ScGa3N4 [P-43m] | r²SCAN0 | theoretical lowest direct band-gap energy E_dir 4.702 eV